We ran hybrid DFT (HSE06) on a (1 0 0)-oriented surface of Sr2IrO3 (space group Immm, #71) (3.6-Å-thick slab) and found that its DOS within ~0.2 eV of EF is 0.446 states/eV per atom.
When a (1 0 0)-oriented surface of Pd4AuSn (space group C2/m, #12) (4.2-Å-thick slab) is calculated with DFT-PBEsol, the surface energy is 1.71 J/m².
We ran DFT-PBEsol on a silicon substitutional on tin (site 2 of 2) in FeSn2 (space group Fmmm, #69) (site fraction 1/24) and found that its DOS within ~0.4 eV of EF is 0.540 states/eV per atom, its net magnetic moment of the simulation cell (spin only) is 0.000 μB and its maximum local spin moment is 1.666 μB.
When a (1 0 0)-oriented surface of Ir4Ni5 (space group I4/mmm, #139) (7.8-Å-thick slab) is calculated with DFT (r2SCAN), the DOS within ~0.2 eV of EF is 1.155 states/eV per atom, the spin polarisation in the vicinity of the Fermi level is -21.18 % and the maximum local spin moment is 0.994 μB.